[r²SCAN] amorphous In-Zn-O with In:Zn = 1:3, O atom (bonded to 1 In and 3 Zn; 3.55 Å from the defect) at an O vacancy with one H 2.5 Å away (charge -1; as H on metal; the missing O was bonded to 1 In and 3 Zn; the metals nearest to the vacant site are Zn at 1.5 Å, Zn at 1.7 Å, In at 2.1 Å, Zn at 2.1 Å and Zn at 3.1 Å) (remark: such values missed their lab check; a learned potential made the glass; it may ionize in a larger cell; metals trap two of the electrons, and in HSE06 such forms are almost never as stable as charge +1): ¹⁷O quadrupole coupling constant (C_Q) = 3.48 MHz, asymmetry parameter η of the electric field gradient tensor = 0.72
[HISS] substitutional Ga on the Si site near the interface of Si3N4 on the polar faces of GaN, depth 5.6 Å in a-Si3N4 from interface 1 with the Ga face (0001) of GaN, site with 4 N neighbours (remark: one site in one model; shallow levels aren't counted; includes a wider rearrangement of the stack; its depth differs with its charge): energetically favoured charge state with EF at the top of the GaN valence band = 1 e, thermodynamically stable charge state at EF = E_CBM in GaN = -1 e
[RPBE ΔSCF on r²SCAN+rVV10 geometries] pristine C54 TiSi2(001), C atom (bonded to 3 H and C; one of 4 alike) of intact adsorbed Hf(NEtMe)4, 0.64 nm⁻² coverage (remark: its lab check passed, but had no case like this; the thin slab distorts; the surface is metastable, as it has a lower form; the hole is probably overscreened in this small cell): C 1s binding energy (referenced to the Fermi level, calibrated to one measured line) = 285.54 eV
[r²SCAN] Al substituting for Si at the (211) twin boundary in C11b MoSi2, substituting for Si 2.0 Å from the boundary plane, one solute atom per 0.85 nm² (remark: not checked against measurements): E_seg relative to a substitutional site in bulk MoSi2 (negative if bound) = 0.03 eV
[a mean-field microkinetic model on RPBE//rev-vdW-DF2 (worse than guessing on published processes)] Mo deposition on a Mo(321) substrate by thermal ALD with sequential exposures to Mo(η6-ethylbenzene)2 and N2H4, doses: 10 Pa for 2 s then 100 Pa for 10 s, with 5 s purges, PhEt: ethylbenzene (remark: this model missed its lab check; every site acts as a step edge in the model; the precursor already loosens a ligand as it lands; the model has no sink for the precursor's carbon, so any that stays limits growth; saturation is unsure, as dense layers rebuild the surface; no growth of Mo, with solid C favoured; that may be false, as this functional puts deposition too far uphill; the precursor alone deposits more if its residues can form a compound; a gap in growth may be false, as a full layer can jam in the model): net per-cycle Mo growth at 300 °C = 0.00 atoms/nm²
[HSE] anatase (TiO2), yttrium on the titanium site, charge 0, spin 1/2, about C2v symmetry, nucleus: O with 2 Ti at 2.14 Å and 1 Y at 2.33 Å, with the most spin (remark: a lower, rearranged state exists): ¹⁷O HFC principal value Aii (lowest in magnitude) = 80.7 MHz, ¹⁷O A-tensor eigenvalue of intermediate magnitude = 83.5 MHz, largest-magnitude principal value of the ¹⁷O hyperfine tensor = -310 MHz, core-polarization contribution to the ¹⁷O isotropic hyperfine coupling constant = 112 MHz
[HSE] beta-Ga2O3 (space group C2/m, monoclinic), gallium monovacancy paired with calcium on the gallium site, charge -1, spin 1/2, on the Ga site with 4 O at a mean 1.84 Å and the Ga site with 6 O at a mean 2.00 Å, about C1 symmetry, nucleus: O with 1 O at 1.30 Å and 1 Ga at 1.97 Å, 1.3 Å from the atom with the most spin: PAW-sphere p spin population of the atom = 0.386 electrons
[RPBE ΔSCF on r²SCAN+rVV10 geometries] clean (100) facet of the cubic polymorph of TaN (distorted structure), C atom (bonded to 3 H and C; one of 3 alike) of intact adsorbed AlEt3, 0.65 nm⁻² coverage (remark: its lab check passed, but had no case like this; the thin slab distorts; the surface is metastable, as it has a lower form; the slab is probably too thin, so it may be 0.4 eV off): C 1s binding energy (referenced to the Fermi level, calibrated to one measured line) = 285.55 eV
[harmonic transition-state theory on RPBE//rev-vdW-DF2] formation of CH3CHOH* and H* from CH3CH2OH* on the Ir(111) slab with Cp preadsorbed at a surface density of 1.9 nm⁻², lateral cell area: 1.61 nm² (remark: the layer has a lower arrangement that the search missed; any barrier to entering the layer is left out): base-10 logarithm of the reaction probability per incident gas molecule at 300 °C, if not blocked by the layer = -11.8
[ωB97M-V/SMD//B3LYP-D4] the aqueous cleavage of the Si-Br bond of Si(SiH3)3-Br (a cluster model of silicon after a halogen's etch) by HF, 1 further explicit water, etchant at 1 mol/L, associative path (remark: this method missed its lab check; the change with temperature is unreliable): overall free-energy barrier ΔG‡ (80 °C, largest climb from the reactants or any earlier minimum) = 43.2 kJ mol⁻¹, per-bond log10 TST rate (rate in s⁻¹) for 1 M etchant at T = 80 °C = 6.5
[r²SCAN+rVV10//rev-vdW-DF2] CH3OH* dissociation into CH3* and OH* on the Co/Si-terminated CoSi2(110) surface (remark: the same calculation in rev-vdW-DF2 missed its lab check): forward barrier Ea,fwd, referenced to the adsorbed reactant = 1.11 eV, TS energy vs. gas-phase reactant = 0.32 eV
[r²SCAN+rVV10] Pca2₁ Hf0.5Zr0.5O2 with 3.12% La on cation sites and 1.56% F on anion sites, unstressed, one Zr16Hf15LaO63F SQS, uniform polarization inversion, polar → tetragonal → reversed polar (remark: this method missed its lab check; real films switch at far lower fields): forward-switching intrinsic Ec, from the steepest gradient of the energy–polarization path = 13.2 MV/cm, intrinsic Ec from the steepest slope of the path (backward) = 13.5 MV/cm
[r²SCAN with semicore states] amorphous multicomponent oxide with In, Ga and Zn cations in a mole ratio of 2:3:1, Ga atom (bonded to 5 O at 1.83 to 2.11 Å), defect-free quenched configuration #7 (remark: such values missed their lab check; a learned potential made the glass): C_Q (e²qQ/h) of ⁷¹Ga = 13.8 MHz
[transition-state theory on HSE06-D3(BJ)//r²SCAN+rVV10 with a ωB97M-V cluster correction] Ge(111) surface with each topmost Ge atom bonded to one H atom, etch step (*Ge)GeH2Cl + HF(g) + H2O(g) → *GeH + GeH2ClF(g) + H2O(g) (HF breaking the last Ge-Ge back bond, with H2O as the proton's relay), 1.25 nm² slab model (remark: r2SCAN+rVV10 missed its lab check on barriers; a barrierless path may exist): log10 of the rate constant in s⁻¹ for reaction from the adsorbed state at 25 °C = -16.7, log10 of the rate constant in s⁻¹ for reaction from the adsorbed state at 250 °C = -5.0, log10 of the rate constant in s⁻¹ for reaction from the adsorbed state at 600 °C = 1.1
[RPBE] V2AlC (space group P63/mmc), MAX-phase structure, in shear on (0001) along [1-100], other stresses relaxed (remark: not checked against measurements): engineering shear strain γ at the ideal shear strength = 11.8 %
[optB88-vdW//rev-vdW-DF2] dissociation of adsorbed H2 into 2 adsorbed H on Ru(10-15) precovered with 2.4 ethylbenzene per nm², 1.69 nm² cell, PhEt: ethylbenzene (remark: the same calculation in rev-vdW-DF2 missed its lab check on clean surfaces' barriers; an adsorbed state may be short-lived; it may split as it lands; getting through the layer probably has a higher barrier; no saddle, as the path falls straight to the products): top of the proposed energy profile, referenced to the adsorbed reactant = 0.19 eV
[GGA-PBEsol] amorphous InGaZnO4 with 6.9 OH per nm², band of the Si-N stretch of NH bonded to C and Si (mixed with the rock of SiH2 bonded to N and O; one mode per cell) at the reacting site before the step O-SiH2(NHtBu)* + H2O → O-SiH2(OH)* + tBuNH2 (earlier: SiH2(NHtBu)2 binds at O-H and loses NHtBu as tBuNH2), 1.2 nm² cell (remark: one small patch, and a learned potential made the glass): mean bond distance of the stretching bonds = 1.761 angstrom
[DD-r²SCAN] corundum (Al2O3), molybdenum in an interstitial position, M_tot = 1 μ_B at q = +5, M_tot = 2 μ_B at q = +4 (remark: the same atoms are lower as another defect; an unsure charge correction; such values missed their lab check): lattice relaxation energy in charge state +5, starting from the relaxed structure of charge state +4 = 1.14 eV, SHR in charge state +5, from the geometry of charge state +4 = 13, effective vibrational energy ħΩ of the charge +5 state along the +5/+4 configuration coordinate = 78 meV, lattice relaxation energy in charge state +4, starting from the relaxed structure of charge state +5 = 1.18 eV, SHR in charge state +4, from the geometry of charge state +5 = 14, effective vibrational energy ħΩ of the charge +4 state along the +5/+4 configuration coordinate = 79 meV
[ωB97X-D3(BJ)] reaction intermediate of ZrCl4 + BBr3 → ZrBrCl3 + BBr2Cl (ligand exchange, gas phase), singlet, with both the reactant and the product bonds: ΔS(298 K, 1 bar) relative to separated reactants = -170.3 J/(mol K), Zr···Br separation in the additional bonding contact between the reactants = 2.80 angstrom, Mayer bond order of the extra zirconium–bromine bond connecting the two reactant fragments = 0.48, Hirshfeld group charge Q of the atoms originating from the first reactant = -0.03 e
[r²SCAN] amorphous Ga-Zn-O with Ga:Zn = 5:1, Ga atom (bonded to 5 O; 3.86 Å from the defect) at interstitial H (charge -1; as H on metal; nearest metals Ga at 1.6 Å, Zn at 2.0 Å, Ga at 3.1 Å, Zn at 3.1 Å and Zn at 3.2 Å) (remark: such values missed their lab check; a learned potential made the glass; usually not the lowest form at this charge; includes a lasting rearrangement of the glass): C_Q (e²qQ/h) of ⁷¹Ga = 12.1 MHz, asymmetry parameter η of the electric field gradient tensor = 0.63
[harmonic transition-state theory on rev-vdW-DF2] H2O* + F* → HF* + OH* on Al/Cu-terminated θ-CuAl2(101) (remark: this method missed its lab check on barriers; a lower minimum lies just before the saddle): log10 of the forward rate constant in site⁻¹ s⁻¹ at 200 °C and unit coverages = 6.4, log10 of the forward rate constant in site⁻¹ s⁻¹ at 300 °C and unit coverages = 7.7, log10 of the forward rate constant in site⁻¹ s⁻¹ at 400 °C and unit coverages = 8.7
[optB86b-vdW on r²SCAN geometries] IrO2 (space group P42/mnm, tetragonal), magnesium diffusion via vacancies, on the Ir sublattice, in a pair with one Ir vacancy (remark: not checked against measurements; a structure wasn't relaxed in its final electronic state): solute–vacancy binding energy (positive = attractive) = 0.01 eV
[G0W0@ωB97X-D3(BJ)//ωB97X-D3(BJ)] gaseous SnMe, name: methyltin (remark: not checked against measurements): EB of occupied level 7 (numbered from the HOMO, degenerate levels grouped) = 22.0 eV
[RPBE] Pt at the coincidence interface of Mo(110) with TiN(001), one solute atom per 0.84 nm², matched at 12:10 surface cells, rotated by 26.2°, TiN strained by -1.9% and -4.1% (remark: not checked against measurements; an idealized interface, with no sites tried inside the TiN): E_seg at the most favorable segregation site, relative to a substitutional site in bulk Mo (negative if bound) = -1.14 eV
[r²SCAN molecular dynamics] initially bare Cu(111), then modified (added H: 6.1 per nm²), recoil ejection of CuH from the surface, kick along the outward normal to the group CuH as a whole with ligands that it shared with its neighbours, which has 9 Cu-Cu, 1 Cu-H and 2 H-Cu bonds to the surface and whose Cu lies 0.94 Å below the highest atom, 0.66 nm² cell at 0 K, one trajectory after a recoil of 5.365 eV, the departing fragment being the kicked atoms with any ligands that hung on them, less any that have broken away: decelerating force on the departing fragment at 13.99 fs = 0.70 eV/Å, decelerating force on the departing fragment at 27.11 fs = 0.59 eV/Å, decelerating force on the departing fragment at 40.22 fs = 1.86 eV/Å, decelerating force on the departing fragment at 55.62 fs = 2.14 eV/Å, decelerating force on the departing fragment at 75.42 fs = 1.95 eV/Å, decelerating force on the departing fragment at 99.62 fs = 1.58 eV/Å
[HSE] BiSbTe3 (space group P2/m, monoclinic), aluminum on the bismuth site, atomically ordered alloy: d_min(Al–Te), q = 0 = 2.78 angstrom, magnitude of the Al displacement from its lattice site for defect charge 0 = 0.21 angstrom
[r²SCAN ΔSCF] amorphous In-Ga-Zn oxide (In:Ga:Zn = 3:2:1), In atom (with a share of the trapped electrons; neighbours O at 2.10, 2.20, 2.27, 2.40 and 2.53 Å; nearest metal In at 3.00 Å; 1.9 Å from the defect) at an O vacancy (charge 0; the missing O was bonded to 3 In and 1 Ga; nearest metals In at 1.9 Å, In at 2.1 Å, In at 2.4 Å, Ga at 2.4 Å and Ga at 3.7 Å) (remark: not checked against measurements; a learned potential made the glass; it may ionize in a larger cell): ΔBE(In 3d) relative to the In mean in the defect-free film = -0.74 eV
[HSE] zinc-blende GaAs (space group F-43m), Ga on As's site, in its lowest form at each charge (remark: the spin is unsure): (0/-1) charge transition level above the VBM at -1.5% hydrostatic volume change = 0.446 eV, (0/-1) charge transition level above the VBM at +1.5% hydrostatic volume change = 0.490 eV, ε(0/-1) − E_VBM at +2% (001) biaxial strain, lowest-energy orientation = 0.342 eV, defect level E(0/-1) − Ev in the most stable orientation, uniaxially stressed along [110] to -1% strain = 0.404 eV, defect level E(0/-1) − Ev in the most stable orientation, uniaxially stressed along [110] to +1% strain = 0.448 eV
[r²SCAN] amorphous multicomponent oxide with In, Ga and Zn cations in a mole ratio of 1:1:4, O atom (bonded to 2 In and 1 Zn; 2.96 Å from the defect) at an O vacancy with one H 3.6 Å away (charge -1; as H on metal; the missing O was bonded to 2 In and 2 Zn; the metals nearest to the vacant site are In at 1.8 Å, In at 2.1 Å, Zn at 2.3 Å, Zn at 2.4 Å and In at 3.5 Å) (remark: such values missed their lab check; a learned potential made the glass; it may ionize in a larger cell; metals trap two of the electrons, and in HSE06 such forms are almost never as stable as charge +1): ¹⁷O quadrupole coupling constant (C_Q) = 5.35 MHz, asymmetry parameter η of the electric field gradient tensor = 0.34
[r²SCAN+rVV10//rev-vdW-DF2] PF2(ads) → PF(ads) + F(ads) on Si-terminated Mo5Si3(110) (remark: the same calculation in rev-vdW-DF2 missed its lab check): forward barrier Ea,fwd, referenced to the adsorbed reactant = 0.93 eV
[ωB97M-V/C-PCM//B3LYP-D4] the aqueous oxidation of the Si-Si bond of Si(OH)3-Si(SiH3)2GeH3 (a cluster model of SiGe) by H2O2, 3 further explicit waters, etchant at 1 mol/L, an alternative to the lowest path found, multistep oxidation (remark: this method missed its lab check; probably too high, as this functional overestimates saddles with a long O-O bond): overall free-energy barrier ΔG‡ (25 °C, largest climb from the reactants or any earlier minimum) = 106.8 kJ mol⁻¹
[a mean-field microkinetic model on optB88-vdW//rev-vdW-DF2 (worse than guessing on published processes)] thermal ALD of ScSi on Sc/Si-terminated ScSi(010) (axes c < a < b) from ScCp3, then Si2H6, doses: 10 Pa for 2 s then 100 Pa for 10 s, with 5 s purges (remark: this model missed its lab check; the model has no silicide that is richer in Si; the precursor already loosens a ligand as it lands; the model has no sink for the precursor's carbon, so any that stays limits growth; no growth of ScSi; that may be false, as this functional puts deposition too far uphill): net per-cycle Sc growth at 100 °C = 0.00 atoms/nm²